Calculations on substitutional Ga on the Mg site (Ga_Mg) in C15b MgCu₄Sn (1-in-4 replacement) with r²SCAN yield a DOS within ~0.4 eV of E_F of 0.176 states/eV per atom. With r²SCAN, we obtain for NbPbS₂ (space group P6₃/mmc, hexagonal) a DOS within ~0.4 eV of E_F of 0.311 states/eV per atom.